Calculated properties

With r2SCAN+rVV10, we obtain for P63/mmc WB2(0001) on Cmcm Sr3Sn2O7(001) a minimum atom–atom distance between film and substrate of 2.09 Å and an interfacial dipole of 1.33 eV.